Calculated properties

HfSiO4 [I41/amd], P on Si's site next to P on Si's site, charge +1, spin 1/2, about C1 symmetry, nucleus: O with 1 P at 1.60 Å and 2 Hf at 2.23 to 2.29 Å, 1.6 Å from the atom with the most spin; DD-PBE0 on HSE06 geometries (remark: this charge is never the stable one); isotropic hyperfine interaction with the oxygen-17 nucleus -20.6 MHz; A_dip(¹⁷O) (A∥ = A_iso + 2A_dip) -4.61 MHz; nuclear quadrupole coupling constant of ¹⁷O -5.94 MHz; atomic spin population (Voronoi partitioning) 0.028 electrons
sapphire (Al2O3), Hf(Al)-Ca(Al) pair, charge +1, spin 1/2, about C1 symmetry, nucleus: O with 4 Al at 1.87 to 2.18 Å and 1 O at 2.12 Å, with the most spin; DFT-HSE06; isotropic hyperfine interaction with the oxygen-17 nucleus -60.3 MHz; A_dip(¹⁷O) (A∥ = A_iso + 2A_dip) -79.9 MHz; nuclear quadrupole coupling constant of ¹⁷O -8.17 MHz; quadrupolar asymmetry parameter ηQ 0.40; atomic spin population (Voronoi partitioning) 0.483 electrons; integrated s spin density inside the atomic PAW sphere 0.011 electrons
monoclinic Ga2O3, Mg(Ga)-Fe(Ga) pair, charge +1, spin 3/2, on the Ga site with 6 O at a mean 2.00 Å and the Ga site with 6 O at a mean 2.00 Å, about C1 symmetry, nucleus: O with 1 Fe at 1.91 Å, 2 Ga at 1.91 to 2.07 Å and 1 Mg at 2.20 Å, 1.91 Å from the atom with the most spin; r2SCAN on HSE06 geometries (remark: the ground state is unsure; in a test radical the isotropic part was over 25% off the all-electron value); isotropic hyperfine interaction with the oxygen-17 nucleus -3.31 MHz; A_dip(¹⁷O) (A∥ = A_iso + 2A_dip) 3.19 MHz
m-ZrO2, Sc(Zr) center, charge 0, spin 1/2, about C1 symmetry, nucleus: O with 2 Zr at 2.17 to 2.26 Å and 1 Sc at 2.20 Å, with the most spin; DD-PBE0 on HSE06 geometries (remark: a lower, rearranged state exists); isotropic hyperfine interaction with the oxygen-17 nucleus -40.1 MHz; A_dip(¹⁷O) (A∥ = A_iso + 2A_dip) -120 MHz; nuclear quadrupole coupling constant of ¹⁷O -14.3 MHz; atomic spin population (Voronoi partitioning) 0.817 electrons
MgO, V(Mg)-Ga(Mg) pair, charge +1, spin 1, about C2v symmetry, nucleus: O with 6 Mg at 2.08 to 2.15 Å, 2.93 Å from the atom with the most spin, mean of 4 alike; PBEsol on HSE06 geometries; isotropic hyperfine interaction with the oxygen-17 nucleus -0.64 MHz; A_dip(¹⁷O) (A∥ = A_iso + 2A_dip) -3.21 MHz; nuclear quadrupole coupling constant of ¹⁷O -0.71 MHz; atomic spin population (Voronoi partitioning) 0.041 electrons
HfZrO4 [Pc, monoclinic], Y(Zr)-W(Hf) pair, polar orthorhombic phase, Hf and Zr in alternate (001) planes, charge -1, spin 1, about C1 symmetry, nucleus: O with 1 W at 2.05 Å, 1 Hf at 2.14 Å and 1 Zr at 2.16 Å, 2.05 Å from the atom with the most spin; PBEsol on HSE06 geometries; isotropic hyperfine interaction with the oxygen-17 nucleus 2.88 MHz; A_dip(¹⁷O) (A∥ = A_iso + 2A_dip) 2.05 MHz; nuclear quadrupole coupling constant of ¹⁷O 2.49 MHz; atomic spin population (Voronoi partitioning) 0.078 electrons
hexagonal GeO2, V(O)-Hf(Ge) pair, charge +1, spin 1/2, about C1 symmetry, nucleus: O with 2 Ge at 1.74 to 1.77 Å, 1.77 Å from the atom with the most spin; DD-PBE0 on HSE06 geometries (remark: this charge is never the stable one); isotropic hyperfine interaction with the oxygen-17 nucleus -84.8 MHz; A_dip(¹⁷O) (A∥ = A_iso + 2A_dip) -11.9 MHz; nuclear quadrupole coupling constant of ¹⁷O -7.83 MHz; atomic spin population (Voronoi partitioning) 0.073 electrons
monoclinic HfO2 [P21/c, monoclinic], Zr(Hf)-La(Hf) pair, charge +1, spin 1, about C1 symmetry, nucleus: O with 2 Hf at 2.05 to 2.11 Å, 1 O at 2.10 Å and 1 La at 2.34 Å, 3.36 Å from the atom with the most spin; DD-PBE0 on HSE06 geometries; isotropic hyperfine interaction with the oxygen-17 nucleus -26.7 MHz; A_dip(¹⁷O) (A∥ = A_iso + 2A_dip) -40.3 MHz; nuclear quadrupole coupling constant of ¹⁷O -8.08 MHz; atomic spin population (Voronoi partitioning) 0.486 electrons
quartz (SiO2) [P3221, trigonal], Na(i)-B(Si) pair, charge +1, spin 1/2, about C1 symmetry, nucleus: O with 1 Si at 1.67 Å and 1 Na at 2.26 Å, with the most spin; DFT-HSE06 (remark: not fully relaxed); isotropic hyperfine interaction with the oxygen-17 nucleus -43.0 MHz; A_dip(¹⁷O) (A∥ = A_iso + 2A_dip) -133 MHz; nuclear quadrupole coupling constant of ¹⁷O -15.4 MHz; quadrupolar asymmetry parameter ηQ 0.48; atomic spin population (Voronoi partitioning) 0.907 electrons; integrated s spin density inside the atomic PAW sphere 0.012 electrons
rutile TiO2, Os(Ti) center, charge +3, spin 1/2, about D2h symmetry, nucleus: O with 3 Ti at 1.91 to 1.97 Å, 5.45 Å from the atom with the most spin, mean of 4 alike; DD-PBE0 on HSE06 geometries; isotropic hyperfine interaction with the oxygen-17 nucleus -2.20 MHz; A_dip(¹⁷O) (A∥ = A_iso + 2A_dip) -0.14 MHz; nuclear quadrupole coupling constant of ¹⁷O 1.41 MHz; atomic spin population (Voronoi partitioning) 0.001 electrons
ZnO, In(Zn)-Cu(Zn) pair, charge +1, spin 1/2, about C1 symmetry, nucleus: O with 2 Zn at 1.99 Å, 1 In at 2.03 Å and 1 Cu at 2.14 Å, 2.14 Å from the atom with the most spin; DFT-HSE06 (remark: rough, as it's sensitive to the k-mesh); isotropic hyperfine interaction with the oxygen-17 nucleus 0.61 MHz; A_dip(¹⁷O) (A∥ = A_iso + 2A_dip) -1.31 MHz
cubic Y2O3 [Ia-3], Ge on Y's site next to a vacancy of O, charge 0, spin 1/2, on the Y site with 6 O at a mean 2.28 Å, about C1 symmetry, nucleus: O with 4 Y at 2.21 to 2.35 Å, 3.86 Å from the atom with the most spin; r2SCAN on HSE06 geometries (remark: this charge is never the stable one; in a test radical the isotropic part was over 25% off the all-electron value); isotropic hyperfine interaction with the oxygen-17 nucleus -12.9 MHz; A_dip(¹⁷O) (A∥ = A_iso + 2A_dip) -3.03 MHz
rutile SnO2 [P42/mnm, tetragonal], C(O) center, charge +3, spin 1/2, about C1 symmetry, nucleus: O with 3 Sn at 2.03 to 2.12 Å, 2.75 Å from the atom with the most spin; DFT-HSE06 (remark: this charge is never the stable one; a lower, rearranged state exists); isotropic hyperfine interaction with the oxygen-17 nucleus -25.6 MHz; A_dip(¹⁷O) (A∥ = A_iso + 2A_dip) -9.37 MHz; nuclear quadrupole coupling constant of ¹⁷O 6.43 MHz; quadrupolar asymmetry parameter ηQ 0.47; atomic spin population (Voronoi partitioning) 0.056 electrons; integrated s spin density inside the atomic PAW sphere 0.003 electrons
bixbyite In2O3 [Ia-3], Ga on In's site next to interstitial O, charge +1, spin 1/2, on the In site with 6 O at a mean 2.19 Å, about C1 symmetry, nucleus: O with 1 O at 1.32 Å, 1 Ga at 2.01 Å and 1 In at 2.43 Å, part of the defect and with the most spin; PBEsol on HSE06 geometries; isotropic hyperfine interaction with the oxygen-17 nucleus -22.1 MHz; A_dip(¹⁷O) (A∥ = A_iso + 2A_dip) -82.3 MHz; nuclear quadrupole coupling constant of ¹⁷O 12.5 MHz; atomic spin population (Voronoi partitioning) 0.476 electrons
hexagonal La2O3, Ge(La)-Ge(La) pair, charge +1, spin 1/2, about C1 symmetry, nucleus: O with 5 La at 2.42 to 2.82 Å, 3.31 Å from the atom with the most spin, mean of 2 alike; DFT-HSE06 (remark: this charge is never the stable one); isotropic hyperfine interaction with the oxygen-17 nucleus -10.2 MHz; A_dip(¹⁷O) (A∥ = A_iso + 2A_dip) -3.70 MHz; nuclear quadrupole coupling constant of ¹⁷O 1.24 MHz; quadrupolar asymmetry parameter ηQ 0.16; atomic spin population (Voronoi partitioning) 0.030 electrons; integrated s spin density inside the atomic PAW sphere 0.001 electrons